DFT results

[DFT-r2SCAN] bcc Mo Σ3 (111)[1-10] symmetric tilt grain boundary containing Zn solute, solute on the Mo site 1.9 Å away from the interface plane, boundary area of 0.69 nm² per solute atom (remark: this method missed its lab check): segregation energy relative to a substitutional site in bulk Mo (negative = favorable segregation) = -0.15 eV